DFT results

r2SCAN+D3(BJ) run on WSSe [#62], freestanding sheet, layer number N = 1 finished: directionally averaged hole effective mass (harmonic mean) = 0.410 m₀
DFT (PBEsol) run on Hf-Ru-Pd-Ga compound HfRuPdGa [#119] finished: frequency of the lowest Γ-point optical mode (negative values denote imaginary frequencies) = 133.3 1/cm